Simulation summary

* amorphous Si3N4, surface groups: 4.3 NH2/nm² + 4.3 NH/nm², reaction [C6H3N3]H* + RuO4 → [C6H3N3]ORuO2(OH)* at a full inhibitor layer of benzotriazole (bound by benzotriazole + NH2* → C6H4N3* + NH3; 3.4 per nm²), supercell area of 1.16 nm²: HSE06-D3(BJ)//r2SCAN+rVV10 (remark: not checked against measurements; its edge-sharing tetrahedra may be unusually reactive; one patch of a glass that a learned potential made; the slab has a lower form) transition-state level, with the zero of energy at the separated reactants 0.22 eV, activation energy E_a referenced to the adsorbed state 0.86 eV, reaction energy from the separated reactants to the adsorbed products -2.23 eV
* amorphous SiO2 with 4.1 OH per 100 Å² of surface, reaction O-[C3H9Si]* + HfI4 → O-HfI3* + [C3H9Si]I at a full inhibitor layer of (dimethylamino)trimethylsilane (bound by SiMe3(NMe2) + H* → SiC3H9* + C2H7N; 2.8 per nm²), supercell area of 1.45 nm²: r2SCAN+rVV10 (remark: not checked against measurements; one patch of a glass that a learned potential made; the slab has a lower form) transition-state level, with the zero of energy at the separated reactants 1.61 eV, activation energy E_a referenced to the adsorbed state 2.04 eV, reaction energy from the separated reactants to the adsorbed products -0.12 eV, E(separated products) − E(separated reactants) -0.41 eV
* Al2O3 (amorphous), reaction Al-O + NH3 → Al-NH2 + H-O of one molecule with one Al-O bond, mean of representative bonds, n = 3: PBE0-D3(BJ) on r2SCAN+rVV10 geometries (remark: barely checked against measurements; a learned potential made the glass; probably about 0.2 eV too low, to judge by coupled cluster on molecules; the search is unsure in glasses with a metal; at some sites the attacked bond doesn't fully break; at some sites a higher saddle may lie on the way) saddle-point energy (isolated molecule + pristine glass taken as zero) 2.26 eV
* clean copper (111) surface, reaction Ru(EtCp)2 → Ru(EtCp)* + EtCp* (Ru(EtCp)2 = bis(ethylcyclopentadienyl)ruthenium) at a full inhibitor layer of 1-octanethiol (bound by OctSH → C8H17S* + ½ H2; 6.1 per nm²), less one molecule per cell,, supercell area of 1.48 nm²: optB88-vdW//r2SCAN+rVV10 (remark: not checked against measurements; from a constrained structure, not a true saddle; the inhibitors move aside, over an unknown barrier) transition-state level, with the zero of energy at the separated reactants 5.45 eV, activation energy E_a referenced to the adsorbed state 6.33 eV, shift of the transition-state energy by the inhibitor, inhibited less uninhibited surface, each at its best site 5.68 eV
* amorphous HfO2 with 6.7 OH per 100 Å² of surface, reaction O-H* + HfCl4 → O-HfCl3* + HCl at a full inhibitor layer of pyrrole (bound by pyrrole + OH* → C4H4N* + H2O; 3.3 per nm²), less one molecule per cell,, supercell area of 1.19 nm²: r2SCAN+rVV10 (remark: not checked against measurements; one patch of a glass that a learned potential made) transition-state level, with the zero of energy at the separated reactants -0.80 eV, activation energy E_a referenced to the adsorbed state 1.45 eV, shift of the transition-state energy by the inhibitor, inhibited less uninhibited surface, each at its best site 0.85 eV, reaction energy from the separated reactants to the adsorbed products -0.95 eV, E(separated products) − E(separated reactants) -0.74 eV
* clean ruthenium (0001) surface, reaction HfI4 → HfI3* + I* at a full inhibitor layer of pyridine (bound by pyridine → pyridine*; 2.5 per nm²), supercell area of 1.57 nm²: optB88-vdW//r2SCAN+rVV10 (remark: not checked against measurements; from a constrained structure, not a true saddle; the inhibitors move aside, over an unknown barrier) transition-state level, with the zero of energy at the separated reactants -1.68 eV, shift of the transition-state energy by the inhibitor, inhibited less uninhibited surface, each at its best site 2.96 eV
* clean tungsten (110) surface, reaction Mo(PhEt)2 → C16H19Mo* + H* (by C-H scission; Mo(PhEt)2 = bis(ethylbenzene)molybdenum) at a full inhibitor layer of 3-hexyne (bound by hexyne → C6H9* + ½ H2; 3.4 per nm²), less one molecule per cell,, supercell area of 1.48 nm²: optB88-vdW//r2SCAN+rVV10 (remark: not checked against measurements; a structure isn't fully relaxed) transition-state level, with the zero of energy at the separated reactants -0.21 eV, shift of the transition-state energy by the inhibitor, inhibited less uninhibited surface, each at its best site 2.68 eV, reaction energy from the separated reactants to the adsorbed products -1.15 eV
* a-SiCN:H with 39 at.% H (modeled as Si36N22C28H54), reaction Si-CH3 + HF → Si-F + CH4 of one molecule with one Si-CH3 bond, one site picked for a low-lying TS, d(Si–C) = 1.86 Å, attacked Si bound to 2 N + 2 C, leaving C to 3 H + 1 Si, ∠Si–C–X = 110°, 111°, 112°: r2SCAN+rVV10 (remark: barely checked against measurements; the glass is a bond-switching model; probably about 0.2 eV too low, to judge by coupled cluster on molecules) saddle-point energy (isolated molecule + pristine glass taken as zero) 1.07 eV, E_a (from the molecule's lowest state next to the bond) 1.40 eV
* bare TiN(100) slab, reaction [C2H5O]* + RuCp2 → C5H5* + [C2H5O]Ru(C5H5) (RuCp2 = bis(cyclopentadienyl)ruthenium) at a full inhibitor layer of ethanol (bound by EtOH → C2H5O* + ½ H2; 6.7 per nm²), supercell area of 1.78 nm²: optB88-vdW//r2SCAN+rVV10 (remark: not checked against measurements; from a constrained structure, not a true saddle) transition-state level, with the zero of energy at the separated reactants 6.44 eV, activation energy E_a referenced to the adsorbed state 7.05 eV
* amorphous Ta2O5 with 4.7 OH per nm², reaction O-H* + MoCl5 → O-MoCl4* + HCl at a full inhibitor layer of bis(dimethylamino)dimethylsilane (bound by SiMe2(NMe2)2 + H* → SiC4H12N* + C2H7N; 3.1 per nm²), less one molecule per cell,, 1.27 nm² cell: r2SCAN+rVV10 (remark: not checked against measurements; an unconfirmed saddle; one patch of a glass that a learned potential made; other bonds change too; the slab has a lower form) transition-state level, with the zero of energy at the separated reactants -0.71 eV, shift of the transition-state energy by the inhibitor, inhibited less uninhibited surface, each at its best site 1.44 eV
* hydroxylated m-ZrO2(-111) with 4.5 bridging OH groups per nm², reaction O-H* + SiH(NMe2)3 → O-SiH(NMe2)2* + HNMe2 (first ligand exchange), surface supercell of 1.33 nm²: rev-vdW-DF2//r2SCAN+rVV10 (remark: r2SCAN+rVV10 missed its lab check on barriers) ΔE‡ measured from the infinitely separated reactants -0.33 eV, reverse barrier from the adsorbed products 0.65 eV, ΔE‡_overall, largest rise from any state to a subsequent one, desorption step included 0.57 eV
* BPSG with an atomic ratio B:P:Si = 3:2:14 (modeled as Si28B6P4O75), reaction B-O + HF → B-F + H-O of one molecule with one B-O bond, mean of representative bonds, n = 3: PBE0-D3(BJ) on r2SCAN+rVV10 geometries (remark: barely checked against measurements; the glass is a bond-switching model; probably about 0.2 eV too low, to judge by coupled cluster on molecules; at some sites the attacked bond doesn't fully break) saddle-point energy (isolated molecule + pristine glass taken as zero) 0.96 eV, E_a (from the molecule's lowest state next to the bond) 1.40 eV
* Cu2O(100) with 5.6 bridging OH per nm² (a model of copper's native oxide), reaction [C2H5O]* + Ru(EtCp)2 → EtCp* + [C2H5O]Ru(EtCp) (Ru(EtCp)2 = bis(ethylcyclopentadienyl)ruthenium) at a full inhibitor layer of ethanol (bound by EtOH + OH* → C2H5O* + H2O; 5.6 per nm²), 1.43 nm² cell: optB88-vdW//r2SCAN+rVV10 (remark: not checked against measurements; from a constrained structure, not a true saddle) transition-state level, with the zero of energy at the separated reactants 5.01 eV, activation energy E_a referenced to the adsorbed state 5.79 eV
* HfSiO4 (amorphous), reaction Si-O + H2O → Si-OH + H-O of one molecule with one Si-O bond, attack on Si bonded to 4 O, cleaving one typical 1.62 Å bond to O that bridges 2 Si at 140°: rev-vdW-DF2 on r2SCAN+rVV10 geometries (remark: barely checked against measurements; a learned potential made the glass; probably about 0.2 eV too low, to judge by coupled cluster on molecules; the search is unsure in glasses with a metal; the highest of 2 saddles) saddle-point energy (isolated molecule + pristine glass taken as zero) 1.49 eV
* fluorinated silica glass (SiOF) at 7 at.% F (simulated as Si36F8O68), reaction Si-F + H2O → Si-OH + HF of one molecule with one Si-F bond, attack at Si bearing 1 F and 3 O, leaving F attached to 1 Si, at one 1.58 Å bond selected for a low-energy product: r2SCAN+rVV10 (remark: barely checked against measurements; the glass is a bond-switching model; probably about 0.2 eV too low, to judge by coupled cluster on molecules) saddle-point energy (isolated molecule + pristine glass taken as zero) 0.95 eV, E_a (from the molecule's lowest state next to the bond) 1.52 eV
* clean molybdenum (110) surface, reaction MoO2(acac)2 → MoO(acac)2* + O* (MoO2(acac)2 = bis(acetylacetonato)dioxomolybdenum) at a full inhibitor layer of aniline (bound by aniline → C6H6N* + ½ H2; 2.6 per nm²), supercell area of 1.54 nm²: r2SCAN+rVV10 (remark: not checked against measurements; from a constrained structure, not a true saddle) transition-state level, with the zero of energy at the separated reactants -0.28 eV, activation energy E_a referenced to the adsorbed state 0.90 eV, shift of the transition-state energy by the inhibitor, inhibited less uninhibited surface, each at its best site 6.06 eV